compound & symmetry & method & remark & density of states within about 0.2 eV of the Fermi level [states/eV per atom] & spin polarisation near the Fermi level [%] & largest spin moment on one atom [μB] \\
\hline
Pu$_{2}$Au$_{2}$In & P4/mbm & r2SCAN-L & not the ground state & 1.622 & 64.83 & 5.209 \\